First-principles data

Compound	Space group	Method	Spin moment of W [μB]
W10O29	P2/m	vdW-DF2	0.00
Td-WTe2	-	GGA-PBEsol	0.00
WCl4	C2/m	PBE+U	1.35